DFT results

At the r²SCAN with semicore states level, a Ga atom (bonded to 4 O at 1.83 to 1.88 Å) (the lower in coupling of 2 such) in amorphous mixed oxide of indium, gallium and zinc in the atomic proportions 1:2:1 (defect-free, melt-quenched sample 6) (remark: such values missed their lab check; a learned potential made the glass) shows a nuclear quadrupole coupling constant C_Q of ⁷¹Ga of -10.8 MHz.
According to LAK on r²SCAN geometries, a Ga atom (bonded to 4 O; 3.48 Å from the defect) at interstitial H (charge -1; as a hydroxyl; nearest metals Ga at 2.4 Å, Ga at 2.4 Å, Ga at 2.7 Å, Zn at 2.8 Å and Ga at 3.1 Å) in a-Ga-Zn-O (cation ratio Ga:Zn = 2:1) (remark: such values missed their lab check; a learned potential made the glass; metals trap two of the electrons; includes a lasting rearrangement of the glass) has a nuclear quadrupole coupling constant C_Q of ⁷¹Ga of 12.0 MHz.
At the r²SCAN with semicore states level, a Ga atom (bonded to 4 O at 1.82 to 1.94 Å) in a-In-Ga-O (cation ratio In:Ga = 3:1) (defect-free, melt-quenched sample 8) (remark: such values missed their lab check; a learned potential made the glass) shows a nuclear quadrupole coupling constant C_Q of ⁷¹Ga of 18.9 MHz.
At the LAK on r²SCAN geometries level, a Ga atom (bonded to 5 O at 1.88 to 2.00 Å) (the higher in coupling of 2 such) in Ga₂O₃ in the amorphous state (defect-free, melt-quenched sample 5) (remark: such values missed their lab check; a learned potential made the glass; the sign means little, as η is near 1) shows a nuclear quadrupole coupling constant C_Q of ⁷¹Ga of 20.7 MHz.
According to LAK on r²SCAN geometries, a Ga atom (bonded to 5 O at 1.83 to 2.20 Å) in amorphous mixed oxide of indium, gallium and zinc in the atomic proportions 2:3:1 (defect-free, melt-quenched sample 8) (remark: such values missed their lab check; a learned potential made the glass; the sign means little, as η is near 1) has a nuclear quadrupole coupling constant C_Q of ⁷¹Ga of 13.6 MHz.
According to LAK on r²SCAN geometries, a Ga atom (bonded to 5 O; to 4 O without the defect; 2.73 Å from the defect) at interstitial H (charge -1; as a hydroxyl; nearest metals Zn at 2.7 Å, Ga at 2.7 Å, Ga at 2.9 Å, In at 2.9 Å and Ga at 3.2 Å) in amorphous mixed oxide of indium, gallium and zinc in the atomic proportions 1:3:2 (remark: such values missed their lab check; a learned potential made the glass; metals trap two of the electrons, and in HSE06 such forms are almost never as stable as charge +1) has a nuclear quadrupole coupling constant C_Q of ⁷¹Ga of -10.1 MHz.
According to HSE06 on r²SCAN geometries, a Ga atom (bonded to 4 O; 2.30 Å from the defect) at an O vacancy with one H 3.1 Å away (charge -1; as H on metal; the missing O was bonded to 3 Ga; the metals nearest to the vacant site are Ga at 1.6 Å, Ga at 2.3 Å, Ga at 2.6 Å, Ga at 3.0 Å and Zn at 3.2 Å) in amorphous mixed oxide of indium, gallium and zinc in the atomic proportions 1:4:1 (remark: such values missed their lab check; a learned potential made the glass; it may ionize in a larger cell; metals trap two of the electrons, and in HSE06 such forms are almost never as stable as charge +1; includes a lasting rearrangement of the glass) has a nuclear quadrupole coupling constant C_Q of ⁷¹Ga of -15.1 MHz.
According to r²SCAN, a Ga atom (bonded to 4 O; 3.83 Å from the defect) at interstitial H (charge -1; as a hydroxyl; nearest metals Ga at 2.4 Å, In at 2.6 Å, Ga at 2.7 Å, Ga at 2.9 Å and Ga at 2.9 Å) in a-In-Ga-O (cation ratio In:Ga = 1:5) (remark: such values missed their lab check; a learned potential made the glass; metals trap two of the electrons, and in HSE06 such forms are almost never as stable as charge +1) has a nuclear quadrupole coupling constant C_Q of ⁷¹Ga of 11.9 MHz and an EFG asymmetry parameter η of 0.17.
At the HSE06 on r²SCAN geometries level, a Ga atom (bonded to 4 O; 3.16 Å from the defect) at an O vacancy (charge +2; the missing O was bonded to 1 In and 3 Ga; nearest metals Ga at 1.8 Å, Ga at 2.3 Å, In at 2.8 Å, Ga at 3.2 Å and Ga at 3.5 Å) in amorphous In-Ga oxide (In:Ga = 1:2) (remark: such values missed their lab check; a learned potential made the glass) shows a nuclear quadrupole coupling constant C_Q of ⁷¹Ga of 22.7 MHz.
At the r²SCAN level, a Ga atom (bonded to 5 O; 2.66 Å from the defect) at an O vacancy with one H 3.6 Å away (charge -1; as H on metal; the missing O was bonded to 1 In, 2 Ga and 1 Zn; the metals nearest to the vacant site are Ga at 1.3 Å, In at 1.7 Å, Zn at 2.7 Å, Ga at 3.1 Å and Zn at 3.3 Å) in amorphous mixed oxide of indium, gallium and zinc in the atomic proportions 2:1:3 (remark: such values missed their lab check; a learned potential made the glass; metals trap two of the electrons, and in HSE06 such forms are almost never as stable as charge +1) shows a nuclear quadrupole coupling constant C_Q of ⁷¹Ga of 25.2 MHz and an EFG asymmetry parameter η of 0.29.
At the r²SCAN level, a Ga atom (neighbours O at 1.81, 1.82 and 1.84 Å; H at 1.59 Å; nearest metal Ga at 3.04 Å; 1.59 Å from the defect) at an O vacancy holding two H (charge 0; as two H on metals; the missing O was bonded to 3 Ga; nearest metals Ga at 1.7 Å, Ga at 1.9 Å, Ga at 2.0 Å, Ga at 3.2 Å and Zn at 3.2 Å) in amorphous Ga-Zn oxide (Ga:Zn = 5:1) (remark: such values missed their lab check; a learned potential made the glass; includes a lasting rearrangement of the glass) shows a nuclear quadrupole coupling constant C_Q of ⁷¹Ga of 13.0 MHz and an EFG asymmetry parameter η of 0.79.
According to HSE06 on r²SCAN geometries, a Ga atom (bonded to 4 O; 2.94 Å from the defect) at interstitial H (charge -1; as a hydroxyl; nearest metals Ga at 2.5 Å, In at 2.5 Å, In at 2.9 Å, In at 2.9 Å and Ga at 2.9 Å) in amorphous In-Ga oxide (In:Ga = 2:1) (remark: such values missed their lab check; a learned potential made the glass; metals trap two of the electrons, and in HSE06 such forms are almost never as stable as charge +1; includes a lasting rearrangement of the glass) has a nuclear quadrupole coupling constant C_Q of ⁷¹Ga of -15.3 MHz.